Simulation summary

formula  space group  functional  lowest optical phonon at the zone centre (negative if imaginary) [cm⁻¹]
Ti3Zn2Ga  Cmmm, #65  HSE06  132.8